First-principles data

With r2SCAN+rVV10, we obtain for the reaction Si-C + H2O → Si-OH + H-C of one molecule with one Si-C bond in amorphous SiCN:H dielectric whose H atomic fraction is 39% (represented by Si36N22C28H54) (at one 1.91 Å bond picked for a low transition state, with the attacked Si bonded to 1 N and 3 C, and the leaving C to 4 Si at angles of 99°, 102° and 108° to the bond, at the transition state) (remark: the glass is a bond-switching model; other bonds change too; the highest of 3 saddles) a r(Si_attacked–C_leaving) of 2.52 Å, a Si–O_mol distance at the attacked Si of 1.75 Å, an interatomic distance between the reacting molecule's O and the migrating H of 0.97 Å and a r(leaving C···transferred H) of 2.55 Å.